BaAgIn6 (P4/mmm) | HISS | D(E) averaged from about 0.4 eV below to about 0.4 eV above EF 0.281 states/eV per atom